Simulation summary

Compound  Symmetry  Theory  Result
CsNaNiH6  P312  DFT-r2SCAN  effective mass of electrons in the (001) plane 1.8 m0; electron effective mass along c 1.1 m0
CsRb2I2Br  I4/mmm  r²SCAN+rVV10  effective mass of electrons in the (001) plane 0.36 m0; electron effective mass along c 0.37 m0
KCrGeSe3  No. 11  r²SCAN+rVV10  electron m* (∥ b) 0.57 m0; me* at 17° from [101] 0.61 m0; me* at 4° from [10−1] 2.5 m0
NaAgHgBr4  No. 74  r²SCAN+rVV10  electron m* (∥ b) 0.26 m0; electron effective mass along c 0.27 m0; effective electron mass in the a direction 0.29 m0
TlHoSe2  No. 166  r²SCAN+rVV10  effective mass of electrons in the (001) plane 0.63 m0; electron effective mass along c 1.1 m0
PbHgI2  No. 160  r²SCAN+rVV10  effective mass of electrons in the (001) plane 0.27 m0; electron effective mass along c 0.60 m0
La2Bi7O14  P1  r²SCAN+rVV10  effective mass mn* for electrons 3° away from the a axis 2.7 m0; electron effective mass at 14° from the normal to the ac plane 7.4 m0
ZnGa2Po4  P-42m  r²SCAN+rVV10  effective mass of electrons in the (001) plane 0.047 m0; electron effective mass along c 0.062 m0
MgMnCm2O6  No. 14  r²SCAN+U  out-of-plane (⊥ ab) electron effective mass m* 5.0 m0; effective electron mass in the a direction 7.4 m0; electron m* (∥ b) 28 m0
CsLuFeS3  No. 63  r²SCAN+rVV10  effective electron mass in the a direction 1.4 m0; electron effective mass along c 4.7 m0; electron m* (∥ b) 18 m0
Li2VO2F2  Cm  r²SCAN+U  electron effective mass in a direction tilted 10 degrees from the c axis 10 m0; electron m* (∥ b) 23 m0
Li6CaAmO6  No. 163  DFT-r2SCAN  effective mass of electrons in the (001) plane 14 m0; electron effective mass along c 8.4 m0
C3H7NO2S  No. 19  r²SCAN+rVV10  electron effective mass along c 1.5 m0; electron m* (∥ b) 3.4 m0; effective electron mass in the a direction 3.5 m0
RbLiPdF6  No. 149  DFT-r2SCAN  effective mass of electrons in the (001) plane 16 m0; electron effective mass along c 37 m0
FeGeO3 clinopyroxene  -  r²SCAN+U  electron effective mass in a direction tilted 5 degrees from the c axis 0.35 m0; electron m* (∥ b) 0.39 m0; electron effective mass at 5° from the normal to the bc plane 0.39 m0
La2TiN3H  No. 71  DFT-r2SCAN  electron m* (∥ b) 0.13 m0; effective electron mass in the a direction 0.75 m0; electron effective mass along c 6.1 m0
AlPSe4  P-42c  r²SCAN+rVV10  effective mass of electrons in the (001) plane 1.1 m0; electron effective mass along c 0.65 m0
TlBa2AcO5  Cmc21  DFT-r2SCAN  effective electron mass in the a direction 0.48 m0; electron m* (∥ b) 0.51 m0; electron effective mass along c 0.69 m0
LiSr2B5O10  P21/m  DFT-r2SCAN  conduction-band effective mass along the [10−1] axis 0.54 m0; electron m* (∥ b) 0.70 m0; me* at 22° from [101] 0.76 m0
Rb3Nb2AsSe11  No. 9  r²SCAN+rVV10  me* at 8° from [10−1] 0.72 m0; me* at 15° from [101] 3.4 m0; electron m* (∥ b) 6.0 m0
ZnCN3H6I3  No. 1  r²SCAN+rVV10  effective mass mn* for electrons 3° away from the a axis 0.23 m0; me* at 7° from b 0.52 m0; effective electron mass at 7° to the ab-plane normal 0.55 m0
Cu3NiBr8  No. 12  r²SCAN+U+rVV10  electron effective mass along c 3.9 m0; electron m* (∥ b) 4.0 m0
Cs2Rb3PuO6  No. 12  DFT-r2SCAN  me* at 6° from [10−1] 15 m0; conduction-band effective mass along the [101] axis 26 m0; electron m* (∥ b) 31 m0
BaMn3(CO3)4  No. 155  r²SCAN+U  effective mass of electrons in the (001) plane 1.6 m0; electron effective mass along c 4.1 m0
NaIn(BF4)2  P-3  DFT-r2SCAN  effective mass of electrons in the (001) plane 1.0 m0; electron effective mass along c 1.1 m0
NaGdMo2O8  No. 82  DFT-r2SCAN  effective mass of electrons in the (001) plane 1.6 m0; electron effective mass along c 40 m0
ordered CsK0.5Na0.5Se  No. 72  r²SCAN+rVV10  effective electron mass in the a direction 0.28 m0; electron m* (∥ b) 0.28 m0; electron effective mass along c 0.29 m0
ScSe2Br2  No. 2  r²SCAN+rVV10  electron effective mass in a direction tilted 9 degrees from the c axis 1.7 m0; effective mass mn* for electrons 10° away from the a axis 4.3 m0; electron effective mass at 8° from the normal to the ac plane 15 m0
Tl4TiSe4  P21/c  r²SCAN+rVV10  electron m* (∥ b) 4.0 m0; effective electron mass at 3° to the ab-plane normal 5.3 m0; effective mass mn* for electrons 3° away from the a axis 8.1 m0
K2NaNbO4  No. 82  DFT-r2SCAN  effective mass of electrons in the (001) plane 0.66 m0; electron effective mass along c 0.76 m0
CaAl2S4  No. 62  DFT-r2SCAN  effective electron mass in the a direction 0.62 m0; electron m* (∥ b) 1.1 m0; electron effective mass along c 1.4 m0
K2UGeS4  P2/m  r²SCAN+rVV10  electron m* (∥ b) 3.5 m0; electron effective mass along c 7.0 m0